Task: estimate the DD-PBE0 on HSE06 geometries result for interstitial Ni in alpha-Al2O3 (space group R-3c) (charge -1, spin 1/2, about C1 symmetry, nucleus: Al with 6 O at 1.91 to 2.01 Å and 1 Ni at 2.22 Å, 2.22 Å from the atom with the most spin) (remark: this charge is never the stable one).
Answer: aluminum-27 nuclear quadrupole coupling eQV_zz/h -6.51 MHz and atomic spin population (Voronoi partitioning) 0.050 electrons

Q: What does r2SCAN on HSE06 geometries give for the vacancy-Y pair (V$_\text{Al}$–Y$_\text{Al}$) in AlN (charge -1, spin 1, about Cs symmetry, nucleus: Al with 4 N at 1.87 to 1.89 Å, 1.88 Å from the atom with the most spin, mean of 2 alike) (remark: the sign means little, as η is near 1)?
A: The aluminum-27 nuclear quadrupole coupling eQV_zz/h is 2.97 MHz.